η-Ti3N2 (11-20) surface, 7.5 Å film / HSE06 / work function φ 3.08 eV